Simulation summary

Formula & Symmetry & System & Method & Result & lab value \\
\hline
tetragonal HfBa3O5 & P4/mmm, no. 123 & - & r²SCAN & density 6.89 g/cm³; energy above competing phases 12 meV/atom; cohesive energy 6.23 eV/atom & - \\
Nb5N6 & P63/mcm & - & r²SCAN & shear modulus 164 GPa; Young's modulus 414 GPa & - \\
orthorhombic VAlBO4 & Pnma, no. 62 & - & the spin-polarised Bethe-Salpeter equation (on G0W0's levels from HSE06) & energy of the lowest d-d exciton by the Bethe-Salpeter equation 1.03 eV & - \\
Mg2TeSe & P-4m2 & - & r2SCAN+rVV10 & formation energy -1.2 eV/atom & - \\
monoclinic Ru2MgO5 & C2/m, no. 12 & - & r²SCAN & formation energy -1.6 eV/atom & - \\
V3MnCo4 & Im-3m & (100) surface & r2SCAN+rVV10 & surface energy 3.1 J/m2 & - \\
triclinic Cu4BiO4 & P1, no. 1 & - & r2SCAN+rVV10 & volume 13 Å³/atom & - \\
trigonal Sn2SrSb2As4 & P-3m1, no. 164 & - & GGA-PBEsol & volume 26 Å³/atom & - \\
monoclinic Pd5CoSi2(100) & P2_1/m, no. 11 & - & r²SCAN & work function 4.8 eV & - \\
HfZnGe2 & I4/mmm & - & a learned potential, on a structure that the potential relaxed and DFT didn't & volume by a learned potential, on a structure that it relaxed and DFT didn't 16.75 Å³ per atom; formation energy by a learned potential, on a structure that it relaxed and DFT didn't -0.251 eV per atom; energy above rivals by a learned potential, on a structure that it relaxed and DFT didn't 153 meV per atom & - \\
pyrite-type NiS2 & Pa-3, no. 205 & - & r2SCAN+rVV10 & density 4.49 g/cm³; energy above competing phases -62 meV/atom; cohesive energy 4.15 eV/atom & density 4.45 g/cm³ (vaesite, calculated from X-ray cell) \\
rhombohedral Fe7Ni2Mg3O15F & R3m, no. 160 & - & r²SCAN & bulk modulus 169 GPa & - \\